Task: estimate the r2SCAN meta-GGA result for Cd substituting for Zn (site 1 of 2) in CrZn6 [I4/mmm] (1 in 24).
Answer: substitution energy 0.38 eV

Q: What does r2SCAN meta-GGA give for Mg-site Cd (Cd_Mg) (3-fold site) in Ca-Mg-Zn compound Ca₃Mg₇Zn₄ [C2/m, monoclinic] (1 in 21)?
A: The substitution energy is -0.27 eV.

Q: What does MACE-MPA-0 (machine-learned potential) give for As-site Ge (Ge_As) (6-fold site) in Zn₄As₂Se [Cmcm, orthorhombic] (1 in 8)?
A: The substitution energy is 0.94 eV.

Q: What does DFT (PBEsol) give for Co-site Ni (Ni_Co) in Mg-La-Co-Al compound MgLaCoAl₂ [P4/mmm, tetragonal] (1 in 8)?
A: The substitution energy is -0.01 eV.